* GaN, Fe dopant on a Ga site (Fe(Ga)), charge 0, spin 5/2, about C3v symmetry, nucleus: Ga with 4 N at 1.95 Å, 3.18 Å from the atom with the most spin, mean of 3 alike: DD-PBE0 on HSE06 geometries (remark: the isotropic part lacks core polarization) ⁶⁹Ga isotropic hyperfine coupling 4.91 MHz, b(⁶⁹Ga) (axial hf term, A∥ = a + 2b) 1.07 MHz
* β-Ga2O3, F dopant on an O site neighboring a N dopant on an O site (F(O)–N(O)), charge +1, spin 1/2, on the O site with 3 Ga at a mean 1.91 Å and the O site with 3 Ga at a mean 1.87 Å, about C1 symmetry, nucleus: Ga with 3 O at 1.83 to 1.86 Å and 1 N at 1.89 Å, 1.89 Å from the atom with the most spin: HSE (remark: the isotropic part lacks core polarization) ⁶⁹Ga isotropic hyperfine coupling -118 MHz, b(⁶⁹Ga) (axial hf term, A∥ = a + 2b) 2.86 MHz
* monoclinic InGaZnO4 (P2/m), Hf dopant on an In site neighboring a Ga vacancy defect (Hf(In)–Vac(Ga)), Ga and Zn ordered in rows, charge -1, spin 1/2, on the In site with 6 O at a mean 2.19 Å, about C1 symmetry, nucleus: Ga with 5 O at 1.80 to 2.17 Å, 2.17 Å from the atom with the most spin: PBEsol on HSE06 geometries (remark: the isotropic part lacks core polarization) ⁶⁹Ga isotropic hyperfine coupling -42.5 MHz, b(⁶⁹Ga) (axial hf term, A∥ = a + 2b) -0.94 MHz